[HSE06] wurtzite AlN, calcium-titanium pair (Ca_{Al}–Ti_{Al}), most stable geometry for each charge state (remark: not checked against measurements): P_min (q = +1, EF at VBM), lowest principal value of the elastic dipole tensor Pij (P > 0 for expansion) = 17.4 eV, elastic dipole P_mid (intermediate eigenvalue, positive for outward expansion of the crystal), charge +1, EF = VBM = 18.9 eV, maximum principal elastic dipole, charge +1, EF − E_VBM = 0 (positive for expansion) = 21.4 eV
[HSE06 on r²SCAN geometries] Pmc21 MgZnO2 doped with 1.3×10^21 cm^-3 Si on Mg sites (6.25% substitution), ordered alloy, neutral dopants in a periodic supercell, undoped r2SCAN lattice parameters, without SOC (remark: this method missed its lab check): calculated change in Eg with doping (host-like valence edge to host-like conduction edge) = -0.357 eV